Computed values

Formula & Symmetry & Case & Method & Result \\
\hline
ordered BeSn$_{0.5}$Ge$_{0.5}$PAs & C2 & - & HISS & calculated smallest direct gap 1.883 eV \\
ordered Mg$_{0.5}$Zn$_{0.5}$Te & P$\bar{4}$m2 & - & DD-RSH-CAM & calculated smallest direct gap 2.764 eV \\
Cs$_2$Rb$_2$CdP$_2$ & R$\bar{3}$m & keeping the Cs$_2$K$_2$CdP$_2$ lattice & DD-r²SCANH & calculated smallest direct gap 2.132 eV \\
CF$_5$NS$_2$ & P$\bar{1}$ & under 2 GPa pressure & PBE0 & calculated smallest direct gap 5.197 eV \\
Pb$_3$ZnS$_4$ & P4/mmm & - & TASK & calculated smallest direct gap 1.307 eV \\
CuAg$_3$Si$_2$Se$_6$ & P1 & under 1 GPa pressure & HSE06 & calculated smallest direct gap 1.824 eV \\
Sr$_2$CdI$_6$ & P$\bar{3}$1m & under 3 GPa pressure & B1WC & calculated smallest direct gap 3.057 eV \\
PbZn4SSe4 & R3m & - & HSE06 & calculated smallest direct gap 1.782 eV; hole mass (harmonic mean over directions) 0.447 m_e \\